Calculated properties

| compound | case | method | remark | vibrational frequency in the harmonic approximation [cm^-1] | vibrational wavenumber in the harmonic approximation with hydrogen exchanged for deuterium [cm^-1] |
|---|---|---|---|---|---|
| Q³ α-cristobalite SiO2(101) surface (4.9 SiOH nm⁻²) | band of the Si-O stretch of O bonded to Si and Y (the lower in wavenumber of 2 such; one mode per cell) at the reacting site before the step Y-O-H* + HfCl4 → Y-O-HfCl3* + HCl (earlier: YCp3 binds at O-H and loses Cp as CpH, then H2O replaces the grafted group's Cp with OH, releasing CpH (twice)), 1.6 nm² cell | r2SCAN+rVV10 | such values missed their lab check in r2SCAN+rVV10; one OH had gained or lost an atom beforehand, which the equation doesn't show; noisy force constants | 1036 | 1025 |